Simulation summary

MEAM (force field) predicts that Si3C in No. 164 (+2% uniaxial strain along [11-20]) has a softest optical mode frequency at q = 0 (negative if unstable) of -53.68 cm^-1.